Simulation summary

Calculations on EuBr3·6H2O (space group P2/c, monoclinic) with r²SCAN+rVV10 yield a modulus of rigidity of 8.4 GPa, a Young's modulus of elasticity of 22.3 GPa, a Poisson's ratio of 0.33, a volumetric mass density of 3.09 g/cm³, a bulk modulus (K) of 21.3 GPa and a universal elastic anisotropy (AU) of 0.70.
With r²SCAN, we obtain for Ac3Cu2AlO9 (space group P-3m1, trigonal) a conduction-band effective mass of 0.74 m_e.
With r²SCAN, we obtain for RhAg2Zn3 (space group Cmmm) a Rh 4d projected DOS at the Fermi level (states/eV per Rh atom) of 0.44, an Ag 4d projected DOS at the Fermi level (states/eV per Ag atom) of 0.040 and a Zn 3d projected DOS at the Fermi level (states/eV per Zn atom) of 0.007.
Calculations on Nb6RuIn (space group Pm-3) with r²SCAN yield a Nb 4d PDOS per atom integrated over occupied states of 4.2, a niobium 4d band centre (filled states only, Fermi level at zero) of -2.10 eV, a Ru 4d PDOS per atom integrated over occupied states of 7.2, a ruthenium 4d band centre (filled states only, Fermi level at zero) of -2.66 eV, an In 5s PDOS per atom integrated over occupied states of 1.0 and an indium 5s band centre (filled states only, Fermi level at zero) of -6.87 eV.